DFT results

With LAK on r2SCAN geometries, we obtain for a Ga atom (bonded to 5 O; 2.76 Å from the defect) at interstitial H (charge -1; as a hydroxyl; nearest metals Ga at 2.5 Å, In at 2.5 Å, Ga at 2.5 Å, Ga at 2.8 Å and In at 2.9 Å) in In-Ga-O in the amorphous phase (In:Ga at. ratio 1:5) (remark: such values missed their lab check; a learned potential made the glass; metals trap two of the electrons, and in HSE06 such forms are almost never as stable as charge +1) a nuclear quadrupole coupling constant C_Q of ⁷¹Ga of 22.3 MHz.